Simulation summary

Crystal	Space group	System	Theory	Remark	Result
MgZnSi2N4	Pc	neutral Si vacancy (site 1 of 2), 32-atom cell	DFT-LDA	doubtful: the moment doesn't fit the electron count, so bands are partly filled on this k-mesh	cell spin magnetic moment 2.928 Bohr magnetons; maximum spin magnetic moment on a single atom 0.665 Bohr magnetons
Ti2Zn3Rh3	Fmmm, No. 69	-	PET-OMAD-S (machine-learned potential)	-	E_form -0.54 eV atom⁻¹
MgCdSSe	P3m1, No. 156	(11-20) surface, thickness t = 6.2 Å	PBE0@PBE	-	E_vac − E_CBM 3.08 eV
BaAg2SnSe4	I222, No. 23	neutral Ba vacancy defect, 32 atoms per supercell, pure elements as reference	r²SCAN	doubtful	E_f 6.24 eV
Hf2GeSiO8	I-4, No. 82	neutral Hf vacancy defect (site 2 of 2), 24 atoms per supercell, pure elements as reference	r²SCAN	doubtful: it includes the strain energy of another functional's geometry	E_f 18.61 eV
Hf3TiC2N2	P4mm, No. 99	Se on the N site (next to 2 Hf and 4 Ti), 1 out of 8	r²SCAN	-	near-Fermi-level density of states (DOS, window half-width ≈ 0.4 eV) 0.194 states/eV per atom
ordered Ge0.125Si0.875	P-4m2, No. 115	neutral Ge-on-Si antisite defect (site 2 of 4), Si-rich chemical potentials, 32 atoms per supercell, biaxial ε_∥ = -3% in (001)	GGA-PBE	-	E_f -0.14 eV
ordered Sb2S1.5Se1.5	Pmc2_1, No. 26	2D form, 2-layer stack	PBE+D3(BJ)	-	⟨d_NN⟩ 2.610 Å; out-of-plane distance between the outermost atoms 10.78 Å; mean layer spacing 5.710 Å
In4Ga3AlN8	P3m1, No. 156	Pb on the In site (site 2 of 4), 1 out of 12	SCAN	doubtful: it includes the strain energy of another functional's geometry	substitution energy 2.45 eV
YGa2N3	P3m1, No. 156	Mn on the Ga site (site 2 of 2), 1 out of 8	SevenNet-l3i5 (machine-learned potential)	-	substitution energy 0.98 eV
ZrTi5N6	C2/m, No. 12	-	GGA-PBEsol	-	volume 9.8 A^3/atom
Li2ZrMoO6	R-3, No. 148	(11-20) surface, thickness t = 7.6 Å	DFT-LDA	-	computed direct gap E_g,dir 1.995 eV
TiO2 (titanium dioxide)	-	thin (110)-oriented layer, thickness ≈ 10 Å, Se substituted for the outermost O	GGA-PBE	-	magnetization M 0.03 μ_B/atom
TiMo	Cmmm	(010) surface, 11.7 Å film	PW91	doubtful: it includes the strain energy of another functional's geometry	surface energy 2.13 J m⁻²
NbWMo2S8	P3m1	neutral S vacancy (site 4 of 8), 36-atom cell	PBE+D3(BJ)	-	average outward relaxation of the first-neighbor shell around the defect 0.055 Å; largest atomic shift in the host crystal 0.059 Å
C15 ZrFe2	Fd-3m	Mn substituting for Fe, 1 in 16	GGA-PBEsol	-	near-Fermi-level density of states (DOS, window half-width ≈ 0.4 eV) 0.899 states/eV per atom; spin polarisation of the electronic states near the Fermi level -8.22 %; cell spin magnetic moment 24.23 Bohr magnetons; maximum spin magnetic moment on a single atom 1.841 Bohr magnetons